DFT results

Compound & Case & Method & Remark & Result \\
\hline
hydroxylated h-La$_2$O$_3$(0001) with 10.0 OH nm⁻² & O atom (bonded to H and C, and to La of the surface; donating an H bond to O) of intact adsorbed hexafluoroacetylacetone (enol), surface concentration Γ = 0.83 nm⁻² & r2SCAN ΔSCF on r2SCAN+rVV10 geometries & its lab check passed, but had no case like this; one of several forms of this termination; the surface is metastable, as it has a lower form; the substrate's O line converged slowly; a bond of the surface opens; a little less sure, as it converged slowly & O 1s binding energy shift relative to the substrate peak 4.14 eV; final-state component of the O 1s CLS (referenced to the substrate line) 1.75 eV \\
a-GaZnO (Ga:Zn = 1:2) & O atom (bonded to 1 Ga and 2 Zn; 3.10 Å from the defect) at an O vacancy (charge 0; the missing O was bonded to 2 Ga and 2 Zn; nearest metals Ga at 1.5 Å, Zn at 1.5 Å, Ga at 1.9 Å, Zn at 2.9 Å and Ga at 3.5 Å) & r2SCAN & not checked against measurements; a learned potential made the glass; with the core hole its sign may differ & initial-state chemical shift of the O 1s binding energy from its mean in the defect-free film -0.45 eV; ΔE$_B$(O 1s, initial state) with respect to the same site in the defect-free cell 0.06 eV \\